DFT results

Q: What does DFT (r2SCAN) give for the (101̄0) surface plane of URuGa (P6̄2m, No. 189) (17.4 Å film) (remark: doubtful)?
A: The E_vac − EF is 3.10 eV.

Task: estimate the DFT (r2SCAN) result for the neutral hydrogen interstitial in Sc₄Ga₂CN (P3̄m1, No. 164) (32-atom cell, from the pure elements).
Answer: formation energy -0.61 eV

Task: estimate the optB88-vdW result for a zinc substitutional on indium (next to 2 Ir) in SrIrIn₄ (Pmma, No. 51) (1 in 16).
Answer: density of states N(E) averaged over approximately EF ± 0.4 eV 0.365 states/eV per atom

Q: What does r2SCAN+rVV10 give for a phosphorus substitutional on oxygen (site 4 of 4) in Cu₂InGaO₄ (Imm2, No. 44) (1 in 16)?
A: The theoretical electronic gap between occupied and empty levels is 0.000 eV.

Q: What does PET-OMAD-S (machine-learned potential) give for TiCuB (Cmcm, No. 63)?
A: The Hill-averaged shear modulus GH is 124.1 GPa, the Hill-averaged Young's modulus is 300.7 GPa, the Poisson's ratio from the Hill-averaged bulk and shear moduli is 0.211, the longitudinal wave speed cL in a polycrystal is 7.301 km/s, the transverse sound velocity vt of the polycrystalline aggregate is 4.418 km/s and the θD from elastic constants is 661.0 K.

Task: estimate the vdW-DF-cx result for the (100) surface plane of MgHf₂Ni₂ (P4/mbm, No. 127) (3.6 Å film).
Answer: E_vac − EF 3.70 eV

Q: What does DFT (r2SCAN) give for the (11-20) surface of La2Rh (R-3m) (10.6 Å film)?
A: The density of states N(E) averaged over approximately EF ± 0.2 eV is 0.930 states/eV per atom.

Task: estimate the r2SCAN+SOC result for a palladium substitutional on silver in ScAgGa (P6̄m2, No. 187) (25% Pd).
Answer: density of states N(E) averaged over approximately EF ± 0.4 eV 0.546 states/eV per atom

Task: estimate the revTPSS result for a neutral vacant germanium site (site 5 of 5) in SnGe₁₁ (C222, No. 21) (24-atom cell).
Answer: density of states N(E) averaged over approximately EF ± 0.4 eV 0.223 states/eV per atom

Task: estimate the DFT (PBEsol) result for Ca₄Ir₄Ru₃Au (P2/m, No. 10).
Answer: bulk modulus 161 GPa

Q: What does MACE-MPA-0 (machine-learned potential) give for YZrZn2 (P4/mmm)?
A: The second-order elastic constant C44 is 50.59 GPa, the Poisson's ratio from the Hill-averaged bulk and shear moduli is 0.306, the longitudinal wave speed cL in a polycrystal is 4.213 km/s, the transverse sound velocity vt of the polycrystalline aggregate is 2.226 km/s and the θD from elastic constants is 271.1 K.

Task: estimate the DFT (r2SCAN) result for sodium peroxide (NaO) (C2/m, No. 12).
Answer: lattice constant a 6.468 Å, b 4.173 Å, unit-cell parameter c 4.365 Å, density ρ 2.408 g/cm^3, mean distance to the closest neighbouring atom 1.917 Å and average bond length from Na to its 5 closest atoms 2.315 Å
As measured, NaO (P-62m) has a density of 2.61 g/cm³.